{"formula": "amorphous InGaZnO4 of low density (5.24 g/cm³)", "case": "In atom (bonded to 6 O; 3.91 Å from the defect) at interstitial H (charge -1; as H on metal; nearest metals In at 1.8 Å, Zn at 2.0 Å, Zn at 2.4 Å, Zn at 2.5 Å and In at 3.2 Å)", "xc": "LAK on r2SCAN geometries", "remark": "such values missed their lab check, which had only other elements; a learned potential made the glass; usually not the lowest form at this charge", "¹¹⁵In NQCC (C_Q) [MHz]": -205}